Calculated properties

double perovskite Sr2InSbO6, at 600 K / r2SCAN / phonon frequency below which 50% of the heat is carried 67 1/cm / phonon frequency below which 90% of the heat is carried 430 1/cm